Computed values

formula  symmetry  system  functional  remark  result
Hg2PoTe  P4/mmm  [110] axis strained by +3%, remaining dimensions unchanged  HSE12  doubtful  strain energy 7.054 meV per atom
tetragonal SnSrO3  -  +3% biaxial strain parallel to (001)  DFT (PBEsol)  -  strain energy 18.44 meV per atom; average of the two in-plane principal stresses (tension taken as positive) 7.374 GPa
Al3CuLiNiY3  P-62c  +2.4% biaxial strain parallel to (0001)  CHGNet 0.3.0 (machine-learned potential)  -  strain energy 3.416 meV per atom; average of the two in-plane principal stresses (tension taken as positive) 0.994 GPa
CdLiLaAs2  P3m1  -0.75% biaxial strain parallel to (0001)  PET-OMAD-S (machine-learned potential)  -  strain energy 0.957 meV per atom; average of the two in-plane principal stresses (tension taken as positive) -0.883 GPa
In3Al3P2As4  P3m1  -1.5% biaxial strain in the (0001) plane  SevenNet-l3i5 (machine-learned potential)  -  strain energy 4.319 meV per atom; average of the two in-plane principal stresses (tension taken as positive) -1.832 GPa
chalcopyrite CdGeAs2  -  -1.5% biaxial strain parallel to (110)  DFT (PBEsol)  -  strain energy 4.160 meV per atom; average of the two in-plane principal stresses (tension taken as positive) -1.733 GPa
InAg3P2O8  C2/m  +3% biaxial strain parallel to (001)  DFT (PBEsol)  -  strain energy 6.380 meV per atom; average of the two in-plane principal stresses (tension taken as positive) 2.789 GPa
CoPdNi3  Imm2  +1.2% uniaxial strain along [001]  EAM (force field)  -  strain energy 0.543 meV per atom; stress along the uniaxial loading direction (positive for tension) 1.198 GPa
Mn3Pt7  C2/m  -3% uniaxial strain along [010], other dimensions held  PET-OMat-S (machine-learned potential)  -  strain energy 10.27 meV per atom; stress along the uniaxial loading direction (positive for tension) -7.043 GPa
Al2Ga2Sc3N7  R3m  uniaxial [11-20] strain of +1.2%  PET-OMat-S+D3(BJ) (machine-learned potential)  -  strain energy 1.574 meV per atom; stress along the uniaxial loading direction (positive for tension) 4.247 GPa
tetragonal TiBaO3  -  +5.4% shear deformation between [100] and [001]  rigid-ion Morse (force field)  doubtful  strain energy 15.30 meV per atom; shear stress τ 7.096 GPa
Bi2S3  P31c  +0.8% biaxial strain parallel to (0001)  r2SCAN meta-GGA  -  strain energy 0.480 meV per atom; average of the two in-plane principal stresses (tension taken as positive) 0.437 GPa
Mg2Mo4NiRh5  I4/mmm  -1% biaxial strain in the (001) plane  PET-OMat-S (machine-learned potential)  -  strain energy 2.670 meV per atom; average of the two in-plane principal stresses (tension taken as positive) -2.929 GPa
Al2CoSO8  Cmmm  +1.6% (001) biaxial strain, out-of-plane dimension fixed  HSE06 hybrid DFT  doubtful: two programs disagree under PBEsol  strain energy 5.934 meV per atom
LiNbO3-type TiMgO3  R3c  +2% biaxial strain parallel to (0001)  rigid-ion Morse (force field)  -  strain energy 9.502 meV per atom; average of the two in-plane principal stresses (tension taken as positive) 7.240 GPa
CuBC4N4  P-43m  +2% biaxial strain parallel to (110)  PET-OMat-S (machine-learned potential)  -  strain energy 1.960 meV per atom; average of the two in-plane principal stresses (tension taken as positive) 1.151 GPa
Cs3RhF6  C2/m  +1% uniaxial strain along [010]  r2SCAN meta-GGA  -  strain energy 0.058 meV per atom; stress along the uniaxial loading direction (positive for tension) 0.218 GPa
SnAg3  P6_3/mmc  +0.8% biaxial strain parallel to (10-10)  PET-OMat-S (machine-learned potential)  -  strain energy 0.500 meV per atom; average of the two in-plane principal stresses (tension taken as positive) 0.583 GPa
In6S7  P21/m  -2.25% biaxial strain in the (010) plane, other dimensions held  PET-OMat-S (machine-learned potential)  -  strain energy 6.638 meV per atom; average of the two in-plane principal stresses (tension taken as positive) -2.094 GPa
A15 Mo3Si  Pm-3n  -1.5% biaxial strain in the (001) plane  r2SCAN meta-GGA  -  strain energy 12.29 meV per atom; average of the two in-plane principal stresses (tension taken as positive) -9.047 GPa
CuTi3  Pm-3m  -0.5% biaxial strain parallel to (110)  SevenNet-0 (machine-learned potential)  -  strain energy 0.301 meV per atom; average of the two in-plane principal stresses (tension taken as positive) -0.612 GPa
NiPd2Fe3  Imma  -0.8% biaxial strain parallel to (001)  PET-OMat-S (machine-learned potential)  -  strain energy 1.087 meV per atom; average of the two in-plane principal stresses (tension taken as positive) -1.727 GPa
TlSe-type InGaTe2  I4/mcm  +2% uniaxial strain along [100]  MACE-MPA-0 (machine-learned potential)  -  strain energy 0.848 meV per atom; stress along the uniaxial loading direction (positive for tension) 0.425 GPa
MoO3  Cmcm  [100] axis strained by +2%, remaining dimensions unchanged  rev-vdW-DF2  -  strain energy 6.866 meV per atom; stress along the uniaxial loading direction (positive for tension) 9.068 GPa